Computed values

formula, symmetry, system, functional, remark, result
the reaction CH2NC(CH3)NC* → CHNC(CH3)NC* + H* on Co/Si-terminated CoSi(100), -, -, rev-vdW-DF2, this method missed its lab check, activation energy from the adsorbed reactant 0.80 eV
fcc Ir, Fm-3m, "Re migration by the vacancy mechanism, path: the lowest for long-range travel, on Ir's site, paired with a vacancy of Ir", GGA-PBEsol, a rival form or path lies close; this method missed its lab check, "ΔP_min, lowest principal value of the transition-state elastic dipole tensor less the orientational average of the ground-state one (P > 0 for expansion) 0.4 eV; middle principal value of the elastic dipole difference between the transition state and the orientational average of the ground state, positive for expansion 5.0 eV; largest eigenvalue of ΔPij = Pij(saddle) − ⟨Pij(ground state)⟩ averaged over orientations (positive for lattice expansion) 19.9 eV"
wet-etch step in which HF and H3O⁺ in water jointly break the Si-N bond of the SiBN cluster model Si(OH)3-NHBH2, -, "associative reaction path, 1 M etchant as a preformed complex, 3 added explicit waters", LC-ωPBE-D3(BJ)/SMD//B3LYP-D4, this method missed its lab check, Gibbs energy ΔG of the post-reactive complex relative to the reactants at infinite separation (25 °C) -40.3 kJ/mol
(101) face of alpha-cristobalite SiO2 carrying 4.9 hydroxyls per square nanometre as single silanols, -, "Ga atom (in C4H10Ga; bonded to 2 C, and to 2 O of the surface) of the adsorbed product of the step O-H* + GaEt3 → O-GaEt2* + C2H6, θ = 0.61 nm⁻²", r2SCAN ΔSCF on r2SCAN+rVV10 geometries, "its lab check passed, but had no case like this; its calibration, in a metal, may not carry over; the product may have lower forms", BE(Ga 2p3/2) relative to E_vac of the surface prior to adsorption (single-line experimental calibration) 1122.73 eV
"Si(111) capped by a monolayer of H, one on each topmost Si", -, "etch step (*Si)3SiH + NH3(g) → (*Si)2SiH(NH2) + *SiH (NH3 breaking the Si-Si back bond), simulation cell with a 1.15 nm² cross-section parallel to the surface", ωB97M-V//r2SCAN+rVV10 with a CCSD(T) cluster correction, not checked against measurements, adsorption energy before reaction (negative if bound) -0.12 eV; reaction energy from the separated reactants to the product 0.66 eV
short-circuited SrRuO3/PbZr0.5Ti0.5O3/SrRuO3 (001) capacitor with a tetragonal P4mm film and RuO2-terminated electrodes, -, "17 cation planes thick, ending in PbO, ordered alloy, cubic perovskite SrRuO3 strained to fit the film, abrupt single-domain model", RPBE on r2SCAN+rVV10 geometries, the same calculation in HSE06 missed its lab check; sensitive to spin, EC − EF at the interface that the polarisation points away from 1.64 eV; n-type Schottky barrier with polarisation pointing towards the interface 0.55 eV; hole Schottky barrier height with polarization pointing away from the interface 0.86 eV; hole barrier Φh at the interface with positive bound polarization charge 1.95 eV
"amorphous Si3N4 film surface with NH2 and NH site densities of 4.3 and 4.3 nm⁻², respectively", -, "reaction NH2* + OctPO3H2 → C8H18O3P* + NH3 (OctPO3H2 = octylphosphonic acid), 2.33 nm² supercell, gas pressure 10 Pa", transition-state theory on r2SCAN+rVV10, this method missed its lab check on sticking probabilities; its edge-sharing tetrahedra may be unusually reactive; one patch of a glass that a learned potential made; other bonds change too; the slab has a lower form; with estimated vibrations, "log10 of the site-normalised net rate (s⁻¹) at 150 °C, parallel reactions not considered 4.2; log10 of the site-normalised net rate (s⁻¹) at 250 °C, parallel reactions not considered 4.2; log10 of the site-normalised net rate (s⁻¹) at 350 °C, parallel reactions not considered 4.2; log10 of the site-normalised net rate (s⁻¹) at 450 °C, parallel reactions not considered 3.8"
bare TiN(100), -, "reaction [C2F3O2]* + MoO2Cl2 → Cl* + [C2F3O2]MoO2Cl* at a full inhibitor layer of CF3COOH (bound by CF3COOH → C2O2F3* + ½ H2; 5.6 per nm²), less one molecule per cell,, 1.78 nm² cell, gas at 10 Pa", transition-state theory on rev-vdW-DF2//r2SCAN+rVV10, not checked against measurements; an unconfirmed saddle; with estimated vibrations, "Ea(from adsorbed state, 400 °C) in the Arrhenius rate law 3.00 eV; common logarithm of the forward reaction rate coefficient (per second, from the adsorbed state) at 400 °C -9.3; log10 of the reverse rate constant in s⁻¹ at 400 °C 7.3; lg(rf / s⁻¹) per site, reverse reaction excluded, T = 400 °C -15.0"
reaction of [Ru(H2O)6]²⁺ with C2H2N3⁻ in water to give [Ru(C2H2N3)(H2O)5]⁺ and H2O, -, "ligand, in any protonation state: 1,2,4-triazole", ωB97M-V/C-PCM//B3LYP-D4 with no outer waters, the same calculation in ωB97M-V/SMD missed its lab check, binding constant expressed as log10 K at 25 °C 17.9
Sc substituting for Al at the asymmetric 35.4° grain boundary (1 -4 1)/(-11 -4 5) (Σ27) in L12 Al3Sc, -, "lowest arrangement found, 0.94 antisite atoms per nm²", PBEsol + Landauer transport, the same calculation in r2SCAN missed its lab check on pure metals' clean boundaries, AR 1.77 fΩ m²; mean electron reflection probability for incidence from the (1 -4 1) grain 50.9 %; mean electron reflection probability for incidence from the (-11 -4 5) grain 49.9 %; conductance per area from the Landauer formula 0.2844 ×10¹⁵ S/m²
B at the bcc Mo Σ5 (210)[001] symmetric tilt GB, -, "solute on the most highly compressed Mo site, 0.89 nm² of boundary per solute atom", r²SCAN, this method missed its lab check, "solute trapping energy relative to an interstitial site in bulk Mo, negative if trapped -1.02 eV"
gaseous Fe(CO)3(N2), -, name: tricarbonyl(dinitrogen)iron, B2GP-PLYP-D3(BJ)//ωB97X-D3(BJ), not checked against measurements; spin-contaminated; a ground state's spin is unsure, IP_ad 6.93 eV